crystal, symmetry, case, theory, remark, result
Pb2ZrTiO6, "R3m, No. 160", Ru_i, DFT-HSE06, this charge state isn't settled, "r_min(Ru–O), charge state q = 0 2.12 angstrom"
t-HfO2, -, Ru_Hf, DFT-HSE06, this charge state isn't settled, "r_min(Ru–O), charge state q = +4 1.73 angstrom; displacement of Ru from the lattice site in charge state +4 0.43 angstrom; r_min(Ru–O), charge state q = +3 1.74 angstrom; displacement of Ru from the lattice site in charge state +3 0.24 angstrom; r_min(Ru–O), charge state q = +2 1.80 angstrom; displacement of Ru from the lattice site in charge state +2 0.26 angstrom"
monoclinic ZrO2, "P21/c, No. 14", Ru_i, DD-RSH-CAM, -, "r_min(Ru–O), charge state q = +5 1.88 angstrom; r_min(Ru–O), charge state q = +4 1.89 angstrom; r_min(Ru–O), charge state q = +3 1.98 angstrom; r_min(Ru–O), charge state q = +2 2.03 angstrom; r_min(Ru–O), charge state q = +1 2.05 angstrom; r_min(Ru–O), charge state q = 0 2.07 angstrom"